- bare Cu(111), reaction Hf(NMe2)4 → C8H23HfN4* + H* (by C-H scission; Hf(NMe2)4 = tetrakis(dimethylamido)hafnium) at a full inhibitor layer of CF3COOH (bound by CF3COOH → C2O2F3* + ½ H2; 6.1 per nm²), 1.48 nm² cell, gas at 10 Pa: transition-state theory on r²SCAN+rVV10 (remark: not checked against measurements; a higher saddle may lie on the way; a product has no bond to the surface, and might desorb; a surface atom is drawn up, over an unknown barrier; an unconfirmed saddle; the adsorbed precursor is ionized, so this holds only at about one per cell; the inhibitors move aside, over an unknown barrier; with estimated vibrations) log10 of the net rate per site in s⁻¹ at 150 °C, ignoring competing reactions -33.0, log10 of the net rate per site in s⁻¹ at 250 °C, ignoring competing reactions -27.7, log10 of the net rate per site in s⁻¹ at 350 °C, ignoring competing reactions -24.1
- m-ZrO2 (111) slab in vacuum (P21/c, 2 cation layers), 4 O per face in a 49 Å² surface unit cell, each replaced with 2 F: one-shot HSE06 on r²SCAN+rVV10 orbitals and geometries (remark: not checked against measurements; the k-mesh can miss a band edge) ionisation energy (mean of both faces) 10.96 eV, average electron affinity (EA) of the top and bottom surfaces 4.72 eV, theoretical electronic band gap (counting any surface states) 6.24 eV